Simulation summary

According to r2SCAN+D3(BJ), a neutral Cu vacancy (site 1 of 6) in Ag2Cu3In (P3m1) (48-atom cell) has a density of states within about 0.4 eV of the Fermi level of 0.300 states/eV per atom.
At the hybrid DFT (HSE06) level, O at the C position (O_C) (next to 3 Nb and 3 V) in C3 Nb4 Ta1 V1 (P3m1) (on 1 of 12 sublattice sites) shows a density of states within about 0.4 eV of the Fermi level of 0.307 states/eV per atom.
At the DFT-PBEsol level, a neutral In vacancy (next to 3 N) in In4N2PAs (P3m1) (32-atom cell) shows a density of states within about 0.4 eV of the Fermi level of 0.303 states/eV per atom.
At the DFT-PBEsol level, a neutral Co-on-Se antisite (next to 1 Co and 3 Cr) in InCr4CoSe8 (F-43m) (28-atom cell) (remark: doubtful) shows a density of states within about 0.4 eV of the Fermi level of 0.482 states/eV per atom, a spin polarisation near the Fermi level of 76.43 %, a net spin moment of the cell of 18.61 μB and a largest spin moment on one atom of 2.948 μB.
At the v2-sregTM level, a neutral F interstitial in Ge5Si2C (Pm) (32-atom cell) shows a density of states within about 0.4 eV of the Fermi level of 0.137 states/eV per atom.
According to hybrid DFT (HSE06), Cr at the Fe position (CrFe) in Fe1 H3 Na1 (P63/mmc) (on 1 of 6 sublattice sites) has a density of states within about 0.4 eV of the Fermi level of 0.090 states/eV per atom, a spin polarisation near the Fermi level of 92.41 %, a net spin moment of the cell of 12 μB and a largest spin moment on one atom of 3.365 μB.
At the BEEF-vdW level, Co at the Ni position (CoNi) (site 2 of 7) in Cu3 Ni13 (Amm2) (on 1 of 26 sublattice sites) shows a density of states within about 0.4 eV of the Fermi level of 1.353 states/eV per atom, a spin polarisation near the Fermi level of -60.58 %, a net spin moment of the cell of 15.06 μB and a largest spin moment on one atom of 1.756 μB.
At the hybrid DFT (HSE06) level, Co1 Hf1 In1 Ni1 (F-43m) shows a density of states within about 0.4 eV of the Fermi level of 0.147 states/eV per atom, a spin polarisation near the Fermi level of 80.50 % and a largest spin moment on one atom of 1.787 μB.
At the DFT-PBEsol level, C1 N1 Sc4 Se2 (P2/m) shows a density of states within about 0.4 eV of the Fermi level of 0.274 states/eV per atom.
At the DFT-PBEsol level, Sn at the In position (SnIn) in Fe2 In1 La2 (P4/mbm) (on 1 of 6 sublattice sites) shows a density of states within about 0.4 eV of the Fermi level of 1.031 states/eV per atom, a spin polarisation near the Fermi level of -28.16 %, a net spin moment of the cell of 18.82 μB and a largest spin moment on one atom of 1.870 μB.
According to r2SCAN+rVV10, Z-phase NbCrN has a density of states within about 0.4 eV of the Fermi level of 0.364 states/eV per atom.
At the DFT (r2SCAN) level, Ni3 Pt3 Ti2 (Pmmm) shows a density of states within about 0.4 eV of the Fermi level of 0.520 states/eV per atom.